Computed values

We ran HSE06 ΔSCF on r²SCAN+rVV10 geometries on a surface Si atom (bonded to 3 O, and to O of the adsorbate; 1.5 Å below the adsorbate-free surface's top heavy atom) beside reacted O2 (turned into CH3O2 (with CH3 from the slab, on Si)) on CH3-terminated amorphous SiO2 (4.1 Si-CH3 nm⁻²) (surface coverage 0.69 nm⁻²) (remark: its lab check passed, but had no case like this; one small patch, and a learned potential made the glass; other products may be lower) and found that its E_B(Si 2p3/2) (adsorbate-free surface E_vac = 0, calibrated to one experimental line) is 108.11 eV and its Si 2p3/2 binding energy shift relative to the substrate peak is 0.01 eV.
When a surface Si atom (bonded to H and 2 Si, and to Zn of the adsorbate; 0.1 Å above the adsorbate-free surface's top heavy atom) beside reacted ZnMe2 (split into CH3Zn (on Si) and CH3 (on Si)) on H-terminated Si(100)-(2×1) (one H per dimer atom) (surface coverage 0.85 nm⁻²) is calculated with HSE06 ΔSCF on r²SCAN+rVV10 geometries (remark: its lab check passed, but had no case like this; other products may be lower), the E_B(Si 2p3/2) (adsorbate-free surface E_vac = 0, calibrated to one experimental line) is 103.87 eV and the Si 2p3/2 binding energy shift relative to the substrate peak is -0.04 eV.